Computed values

Ba2TiFeO6 (space group Fm-3m)
functional: BEEF-vdW
density of states within about 0.2 eV of the Fermi level: 0.189 states/eV per atom
spin polarisation near the Fermi level: 75.96 %
largest spin moment on one atom: 3.277 μB

monoclinic ordered ZnSiP₀.₅As₁.₅ (space group No. 5), (001) biaxial strain, ε = +2%
functional: r²SCAN
lowest optical phonon at the zone centre (negative if imaginary): 88.49 cm⁻¹
mean electronic relative permittivity: 10.80
long-wavelength refractive index (mean over directions): 3.286

tetragonal copper zinc chloride Cu₂ZnCl₄ (space group No. 121)
functional: PET-OMat-S (machine-learned potential)
formation energy: -0.87 eV/atom

orthorhombic lanthanum yttrium platinum germanide LaYPtGe (space group No. 38)
functional: PBEsol
density of states within about 0.2 eV of the Fermi level: 0.561 states/eV per atom
mean Fermi velocity: 2.998 10⁵ m/s
shear modulus (Hill average): 32.18 GPa
Young's modulus (Hill average): 85.79 GPa
Drude plasma energy (mean over directions): 2.674 eV
resistivity times mean free path, ρλ (mean over directions): 29.61 10⁻¹⁶ Ω m²

Hf4W (space group I4/m)
functional: MACE-MPA-0 (machine-learned potential)
remark: without LO-TO splitting
highest zone-center phonon frequency: 120 cm-1

hexagonal strontium platinum oxide SrPtO₃ (space group No. 186)
functional: LMBJ
remark: doubtful
mean electron effective mass: 5.28 m_e

Au2Si (space group Cmcm)
functional: HSE06
density of states within about 0.2 eV of the Fermi level: 0.163 states/eV per atom
energy relative to the Fm-3m structure: -17.14 meV/atom

trigonal barium hafnium zirconium oxide Ba₃HfZr₂O₉ (space group No. 164)
functional: MACE-MPA-0 (machine-learned potential)
shear modulus (Hill average): 89.06 GPa
Young's modulus (Hill average): 223.7 GPa
elastic constant C11: 267.7 GPa
elastic constant C12: 91.21 GPa
elastic constant C13: 98.91 GPa
elastic constant C33: 259.7 GPa

orthorhombic ordered Na₀.₈K₀.₂I (space group No. 71)
functional: HSE06
remark: without LO-TO splitting
highest zone-center phonon frequency: 152 cm-1

ScTi5 (space group P-62m), on the lattice of ScHf5
functional: vdW-DF-cx
calculated band gap: 0.00 eV

tetragonal yttrium gallium nitride YGaN₂ (space group No. 115)
functional: PBEsol
mean electron effective mass: 0.22 m_e

K2LaYO4 (space group P2/m)
functional: BLYP
hole mass (harmonic mean over directions): 1.228 m_e

In2Ga2S3Se (space group P3m1), at 4.5 GPa
functional: rVV10
calculated band gap: 0.64 eV

hexagonal Zr-Cu-In compound ZrCuIn (space group No. 186)
functional: r²SCAN
formation energy: -0.32 eV/atom

trigonal Sn₃Se₄Te₂ (space group No. 164)
functional: LDA
remark: without LO-TO splitting
highest zone-center phonon frequency: 227 cm-1

monoclinic strontium lithium hafnium selenide Sr₂Li₂HfSe₅ (space group No. 12), (001) biaxial strain, ε = -1%
functional: PET-OMAD-S (machine-learned potential)
energy relative to the unstrained cell: 1.374 meV/atom
mean in-plane stress, positive in tension: -0.953 GPa